Computed values

Within r2SCAN meta-GGA, molybdenum ferrite [#28] is found to have a formation energy of -1.6 eV per atom.